Relaxed structures from a DFT study of CH3 adsorbed on Mo(110) precovered with 4.5 N(CH3)2 per nm²

They can include metastable forms and reference structures, such as a clean host or a free molecule. Learned potentials proposed many of the starting structures, and made any amorphous part.

A slab (C11H33Mo64N5), relaxed in rev-vdW-DF2 with the first 32 atoms held:
113
Lattice="10.9074 0 0 -3.6358 10.2836 0 0 0 22.5" pbc="T T F"
Mo 0 0 6
Mo 2.727 0 6
Mo 5.454 0 6
Mo 8.181 0 6
Mo -0.909 2.571 6
Mo 1.818 2.571 6
Mo 4.545 2.571 6
Mo 7.272 2.571 6
Mo -1.818 5.142 6
Mo 0.909 5.142 6
Mo 3.636 5.142 6
Mo 6.363 5.142 6
Mo -2.727 7.713 6
Mo 0 7.713 6
Mo 2.727 7.713 6
Mo 5.454 7.713 6
Mo 0.909 1.285 8.226
Mo 3.636 1.285 8.226
Mo 6.363 1.285 8.226
Mo 9.089 1.285 8.226
Mo 0 3.856 8.226
Mo 2.727 3.856 8.226
Mo 5.454 3.856 8.226
Mo 8.181 3.856 8.226
Mo -0.909 6.427 8.226
Mo 1.818 6.427 8.226
Mo 4.545 6.427 8.226
Mo 7.272 6.427 8.226
Mo -1.818 8.998 8.226
Mo 0.909 8.998 8.226
Mo 3.636 8.998 8.226
Mo 6.363 8.998 8.226
Mo 10.891 0.021 10.44
Mo -0.892 2.552 10.435
Mo 7.295 2.557 10.449
Mo -1.818 5.154 10.448
Mo -2.719 7.716 10.43
Mo 2.711 0.017 10.474
Mo 5.418 0.032 10.491
Mo 8.145 0.024 10.473
Mo 1.844 2.547 10.479
Mo 4.587 2.531 10.486
Mo 0.907 5.146 10.456
Mo 3.61 5.167 10.481
Mo 6.335 5.17 10.47
Mo 0.024 7.695 10.467
Mo 2.76 7.677 10.49
Mo 5.469 7.701 10.452
Mo 2.787 3.817 12.543
Mo 5.45 3.84 12.532
Mo 8.159 3.863 12.505
Mo -1.802 8.98 12.528
Mo 3.621 9.003 12.543
Mo 6.336 9.01 12.513
Mo 0.064 3.891 12.58
Mo -0.966 6.446 12.59
Mo 0.919 8.973 12.554
Mo 0.868 1.337 12.669
Mo 9.115 1.256 12.668
Mo 7.281 6.395 12.659
Mo 1.832 6.418 12.791
Mo 3.585 1.292 12.94
Mo 6.39 1.274 12.933
Mo 4.572 6.441 12.907
C 0.007 5.541 14.395
N 1.915 1.075 14.538
N 8.057 1.561 14.526
N 6.194 6.643 14.511
N 4.981 1.132 14.61
H 8.115 3.744 14.598
N 3.134 6.3 14.572
H 6.258 8.815 14.62
H -0.051 4.466 14.724
H -1.545 9.194 14.679
H 3.27 4.187 14.784
H -0.918 6.019 14.82
H 1.049 9.295 14.838
H 0.851 5.991 14.944
H 5.125 3.189 15.049
H 3.113 8.367 14.982
H 1.586 3.093 15.093
H 6.246 4.619 15.111
C 8.316 2.831 15.209
C 6.401 7.894 15.233
H 4.43 9.827 15.156
C -1.918 10.089 15.24
C 3.135 5.095 15.401
C 1.293 10.202 15.431
C 1.53 2.093 15.529
H 9.367 2.889 15.549
C 6.454 5.61 15.521
C 3.013 7.413 15.515
H -2.983 9.952 15.483
C 8.295 0.538 15.553
C 5.018 2.234 15.576
H 7.423 7.927 15.653
H 7.514 5.637 15.848
H 9.354 0.544 15.884
H 0.488 1.924 15.867
H 2.25 10.017 15.943
H 2.195 4.999 15.98
H 2.025 7.411 16.024
H 7.665 2.963 16.096
H 3.963 5.106 16.131
H 5.685 8.012 16.072
H 4.156 0.015 16.212
H 4.095 2.276 16.179
H -1.358 10.056 16.196
H 5.864 2.113 16.277
H 3.787 7.35 16.305
H 2.172 2.044 16.432
H 5.834 5.772 16.426
H 7.675 0.728 16.453

A slab (C11H33Mo64N5), relaxed in rev-vdW-DF2 with the first 32 atoms held:
113
Lattice="10.9074 0 0 -3.6358 10.2836 0 0 0 22.5" pbc="T T F"
Mo 0 0 6
Mo 2.727 0 6
Mo 5.454 0 6
Mo 8.181 0 6
Mo -0.909 2.571 6
Mo 1.818 2.571 6
Mo 4.545 2.571 6
Mo 7.272 2.571 6
Mo -1.818 5.142 6
Mo 0.909 5.142 6
Mo 3.636 5.142 6
Mo 6.363 5.142 6
Mo -2.727 7.713 6
Mo 0 7.713 6
Mo 2.727 7.713 6
Mo 5.454 7.713 6
Mo 0.909 1.285 8.226
Mo 3.636 1.285 8.226
Mo 6.363 1.285 8.226
Mo 9.089 1.285 8.226
Mo 0 3.856 8.226
Mo 2.727 3.856 8.226
Mo 5.454 3.856 8.226
Mo 8.181 3.856 8.226
Mo -0.909 6.427 8.226
Mo 1.818 6.427 8.226
Mo 4.545 6.427 8.226
Mo 7.272 6.427 8.226
Mo -1.818 8.998 8.226
Mo 0.909 8.998 8.226
Mo 3.636 8.998 8.226
Mo 6.363 8.998 8.226
Mo 1.797 2.583 10.434
Mo 0.929 5.13 10.434
Mo -0.016 7.726 10.435
Mo -3.618 10.266 10.45
Mo -0.892 10.271 10.434
Mo 4.526 2.589 10.455
Mo 7.234 2.608 10.497
Mo 9.964 2.6 10.475
Mo -1.801 5.124 10.456
Mo 3.67 5.111 10.474
Mo 6.4 5.104 10.498
Mo 2.714 7.732 10.459
Mo 5.423 7.741 10.489
Mo 8.152 7.738 10.472
Mo 1.847 10.26 10.475
Mo 4.579 10.251 10.495
Mo 0.889 1.289 12.504
Mo 3.64 1.282 12.511
Mo 6.378 1.307 12.54
Mo 9.062 1.287 12.543
Mo -0.916 6.434 12.512
Mo 1.831 6.416 12.507
Mo 4.566 6.428 12.538
Mo 7.251 6.416 12.536
Mo 0.028 3.808 12.667
Mo 2.697 3.904 12.665
Mo -1.782 8.953 12.664
Mo 0.868 9.046 12.661
Mo 3.617 8.971 12.848
Mo 5.423 3.803 12.947
Mo 8.213 3.91 12.947
Mo 6.368 9.032 12.883
N 3.764 3.696 14.531
N -1.036 4.036 14.532
N 1.956 8.866 14.494
N -2.889 9.156 14.49
N 6.818 3.86 14.632
H 0.818 1.025 14.65
H 3.557 1.542 14.69
H -0.835 6.194 14.681
H 1.882 6.717 14.664
C 5.14 9.015 14.763
H 5.486 0.637 14.941
H 4.035 8.921 14.906
H 7.254 1.805 14.978
H 6.385 5.917 14.956
H 8.124 7.104 14.96
H 9.727 1.993 15.107
H 3.908 5.745 15.091
C 0.869 0.1 15.266
C 3.445 2.478 15.28
C -0.719 5.258 15.274
C 1.863 7.641 15.281
H 5.537 8.14 15.303
H 5.391 9.93 15.328
C 6.934 2.704 15.532
C -0.811 2.951 15.5
C 3.541 4.788 15.491
C 6.704 5.024 15.521
C -2.73 8.074 15.465
C 1.839 9.959 15.464
H 2.398 2.508 15.636
H 0.329 5.233 15.629
H 0.267 2.847 15.727
H 2.462 4.892 15.72
H 1.837 0.126 15.804
H 0.918 7.621 15.86
H 0.055 0.193 16.014
H 5.975 2.503 16.036
H 7.663 5.23 16.022
H 2.71 7.547 15.995
H -1.745 8.145 15.97
H 0.887 9.883 16.029
H 4.095 2.353 16.17
H -1.367 5.387 16.164
H 7.393 8.121 16.249
H 2.672 9.937 16.198
H 7.677 2.894 16.325
H 5.96 4.845 16.314
H 9.588 3.166 16.46
H 4.051 4.58 16.451

A slab (C11H33Mo64N5), relaxed in rev-vdW-DF2 with the first 32 atoms held:
113
Lattice="10.9074 0 0 -3.6358 10.2836 0 0 0 22.5" pbc="T T F"
Mo 0 0 6
Mo 2.727 0 6
Mo 5.454 0 6
Mo 8.181 0 6
Mo -0.909 2.571 6
Mo 1.818 2.571 6
Mo 4.545 2.571 6
Mo 7.272 2.571 6
Mo -1.818 5.142 6
Mo 0.909 5.142 6
Mo 3.636 5.142 6
Mo 6.363 5.142 6
Mo -2.727 7.713 6
Mo 0 7.713 6
Mo 2.727 7.713 6
Mo 5.454 7.713 6
Mo 0.909 1.285 8.226
Mo 3.636 1.285 8.226
Mo 6.363 1.285 8.226
Mo 9.089 1.285 8.226
Mo 0 3.856 8.226
Mo 2.727 3.856 8.226
Mo 5.454 3.856 8.226
Mo 8.181 3.856 8.226
Mo -0.909 6.427 8.226
Mo 1.818 6.427 8.226
Mo 4.545 6.427 8.226
Mo 7.272 6.427 8.226
Mo -1.818 8.998 8.226
Mo 0.909 8.998 8.226
Mo 3.636 8.998 8.226
Mo 6.363 8.998 8.226
Mo 8.161 0.014 10.436
Mo 4.567 2.553 10.444
Mo 7.295 2.559 10.433
Mo 6.354 5.159 10.438
Mo 2.738 7.702 10.445
Mo 5.466 7.704 10.434
Mo 2.69 0.035 10.507
Mo 5.42 0.031 10.473
Mo 10.892 0.029 10.463
Mo -0.874 2.541 10.478
Mo 1.849 2.537 10.495
Mo -1.808 5.158 10.485
Mo 0.89 5.165 10.485
Mo 3.614 5.168 10.469
Mo -2.706 7.702 10.466
Mo 0.031 7.689 10.48
Mo 2.767 3.792 12.53
Mo 8.191 3.822 12.503
Mo 5.453 3.858 12.511
Mo -1.8 8.996 12.543
Mo 3.609 9.004 12.507
Mo 6.366 8.992 12.516
Mo 0.088 3.875 12.619
Mo 0.874 8.963 12.557
Mo 6.382 1.227 12.663
Mo 9.057 1.329 12.68
Mo 4.572 6.382 12.662
Mo 7.221 6.478 12.658
Mo -0.965 6.391 12.789
Mo 1.84 6.458 12.796
Mo 3.661 1.34 12.949
Mo 0.856 1.265 12.95
N 10.089 1.017 14.549
N 5.313 1.454 14.526
C 0.315 5.567 14.468
N 8.337 6.236 14.467
N 3.437 6.557 14.482
N 2.264 1.248 14.633
H 8.249 4.074 14.625
H 6.324 9.113 14.625
H 5.555 3.61 14.668
H 0.323 4.466 14.715
H 3.428 8.704 14.655
H 1.344 5.903 14.757
H 3.618 4.505 14.941
H -0.976 9.466 14.946
H 1.987 3.32 14.978
H -2.642 8.28 14.951
H 1.491 9.7 15.11
H -0.788 3.025 15.235
C 8.203 5.005 15.236
H -0.309 6.03 15.249
C 6.154 10.038 15.228
C 5.633 2.676 15.268
C 3.469 7.781 15.273
C 2.342 0.075 15.512
C 5.506 0.372 15.503
C 2.164 2.395 15.543
C 3.613 5.473 15.456
C 8.278 7.311 15.457
C 9.811 2.034 15.576
H 5.099 10.019 15.554
H 6.67 2.633 15.652
H 6.579 0.253 15.75
H 8.729 2.064 15.815
H 7.235 4.987 15.772
H 4.396 7.832 15.878
H 9.011 4.896 15.989
H 4.578 5.582 15.991
H 2.598 7.845 15.959
H -2.265 10.167 15.996
H 3.086 2.504 16.139
H 4.962 2.824 16.138
H 7.36 7.231 16.077
H -1.755 7.276 16.145
H 6.782 9.894 16.131
H 2.804 5.476 16.218
H 3.075 0.233 16.32
H 1.332 2.269 16.256
H 4.983 0.6 16.452
H -0.569 1.794 16.521

A slab (C10H30Mo64N5), relaxed in rev-vdW-DF2 with the first 32 atoms held:
109
Lattice="10.9074 0 0 -3.6358 10.2836 0 0 0 22.5" pbc="T T F"
Mo 0 0 6
Mo 2.727 0 6
Mo 5.454 0 6
Mo 8.181 0 6
Mo -0.909 2.571 6
Mo 1.818 2.571 6
Mo 4.545 2.571 6
Mo 7.272 2.571 6
Mo -1.818 5.142 6
Mo 0.909 5.142 6
Mo 3.636 5.142 6
Mo 6.363 5.142 6
Mo -2.727 7.713 6
Mo 0 7.713 6
Mo 2.727 7.713 6
Mo 5.454 7.713 6
Mo 0.909 1.285 8.226
Mo 3.636 1.285 8.226
Mo 6.363 1.285 8.226
Mo 9.089 1.285 8.226
Mo 0 3.856 8.226
Mo 2.727 3.856 8.226
Mo 5.454 3.856 8.226
Mo 8.181 3.856 8.226
Mo -0.909 6.427 8.226
Mo 1.818 6.427 8.226
Mo 4.545 6.427 8.226
Mo 7.272 6.427 8.226
Mo -1.818 8.998 8.226
Mo 0.909 8.998 8.226
Mo 3.636 8.998 8.226
Mo 6.363 8.998 8.226
Mo 10.888 0.01 10.441
Mo -0.895 2.562 10.437
Mo 7.293 2.561 10.446
Mo 0.9 5.147 10.448
Mo -1.824 5.16 10.447
Mo 2.711 0.017 10.478
Mo 5.419 0.036 10.483
Mo 8.146 0.029 10.47
Mo 1.844 2.542 10.471
Mo 4.58 2.533 10.492
Mo 3.612 5.157 10.467
Mo 6.336 5.169 10.481
Mo -2.711 7.704 10.453
Mo 0.013 7.701 10.455
Mo 2.755 7.682 10.483
Mo 5.473 7.696 10.456
Mo 2.754 3.846 12.532
Mo 5.454 3.835 12.54
Mo 0.005 3.88 12.535
Mo 8.172 3.874 12.529
Mo -1.801 8.962 12.536
Mo 3.628 9.014 12.531
Mo 6.334 9.003 12.52
Mo -0.89 6.422 12.611
Mo 0.925 8.985 12.553
Mo 0.857 1.306 12.654
Mo 9.105 1.255 12.671
Mo 7.288 6.385 12.682
Mo 1.814 6.476 12.702
Mo 3.558 1.298 12.931
Mo 6.37 1.299 12.935
Mo 4.564 6.431 12.896
N 1.855 1.111 14.539
N 8.032 1.555 14.525
N 3.023 6.281 14.507
N 6.141 6.624 14.506
N 4.946 1.12 14.604
H 8.055 3.737 14.621
H 6.25 8.789 14.642
H 3.031 4.141 14.695
H -1.474 9.257 14.725
H 1.077 9.267 14.793
H 1.23 3.096 14.981
H 3.12 8.331 14.985
H 4.931 3.176 15.082
H 6.134 4.586 15.053
H 4.404 9.816 15.143
C 8.28 2.822 15.219
C 2.862 5.062 15.295
C 6.342 7.863 15.255
C -1.913 10.129 15.268
C 1.295 10.172 15.399
C 8.268 0.525 15.545
C 1.375 2.133 15.486
H 9.332 2.9 15.549
C 6.298 5.566 15.511
C 2.919 7.372 15.479
H -2.972 9.927 15.492
C 4.923 2.205 15.59
H 1.85 5.014 15.738
H 7.348 7.871 15.714
H 9.326 0.527 15.878
H 0.398 1.827 15.909
H 7.32 5.581 15.942
H 1.906 7.416 15.925
H 2.256 10.003 15.905
H 7.631 2.933 16.112
H 3.604 5.005 16.117
H 5.592 7.984 16.061
H 4.015 2.152 16.218
H -1.376 10.155 16.237
H 0.519 10.224 16.18
H 5.794 2.142 16.268
H 2.069 2.269 16.341
H 5.582 5.704 16.346
H 3.644 7.232 16.305
H 7.647 0.71 16.445
